DFT results

- K4TiSiAs4 in I222: the study of doping limits (r²SCAN+rVV10, against HSE06's band edges) p-type Fermi level limit above Ev -0.83 eV, depth of the n-type pinning level below the bottom of the conduction band -0.28 eV
- Cs2HfTe3 in P21/c: HSE06 computed minimum vertical gap between the valence and conduction bands 0.85 eV, computed fundamental gap including spin–orbit effects 0.71 eV
- rhombohedral mercury indium sulfide (HgInS2) in R-3m: r²SCAN shear modulus of elasticity 24 GPa, elastic modulus (E) 65 GPa
- orthorhombic titanium nitride fluoride in Pmmn: HSE06 computed energy gap 1.73 eV
- orthorhombic titanium tin oxide (TiSn2O6) in Cmm2: HSE06 volume 11.5 Å³/atom
- monoclinic BaLa9As8SeS in Cm: r²SCAN+rVV10 volume 29.6 Å³/atom
- monoclinic tungsten molybdenum telluride (WMo2Te6) in P21/m: r²SCAN+rVV10 formation enthalpy -0.23 eV/atom
- cubic CuCd26Se26Br in F-43m: r²SCAN calculated density 5.50 g/cm^3, energy relative to the most stable decomposition products 13 meV/atom, atomization energy per atom 2.57 eV/atom
- rhombohedral scandium titanium nitride (Sc5Ti3N8) in R-3m: r²SCAN total magnetic moment per atom 0.00 μ_B/atom
- monoclinic Al8O7Cl8 in P21/m: r²SCAN+rVV10 total magnetic moment per atom 0.00 μ_B/atom
- YCuMg3S5 in P3m1: HSE06 computed minimum vertical gap between the valence and conduction bands 2.12 eV
- monoclinic manganese rhodium selenide (Mn11RhSe12) in C2/m: r²SCAN total magnetic moment per atom 0.17 μ_B/atom